r²SCAN gives YFeRu (001) in Imma a vacuum work function of 3.32 eV.
r²SCAN predicts that BaSr₂O₃ in P-3m1 has an incompressibility of 86 GPa.
r2SCAN+U predicts that NiGeRuO5 in P-1 has a calculated density of 6.52 g cm⁻³ and a ΔE vs. competing phases of 56 meV atom⁻¹.
r²SCAN gives HfPt₃In₅ in P3m1 an enthalpy of formation of -0.69 eV per atom.
r²SCAN predicts that KCrN₂ in R32 has an enthalpy of formation of -0.54 eV per atom.
r²SCAN predicts that Ba₂CuInS₄ in P2₁/c has a V/N of 25.9 Å^3/atom.
the relaxation of a second structure type (r2SCAN+rVV10) predicts that zincblende silver monoiodide has an Eg(rock salt) − Eg(starting phase) at the DFT level of -0.67 eV and a volume change on transformation to the rock-salt structure of -19.3 %.
r²SCAN gives ZrTiCrMn₂Ni in Cm a calculated density of 6.69 g cm⁻³, an E_coh of 4.33 eV per atom and a DOS at EF of 0.804 per eV per atom.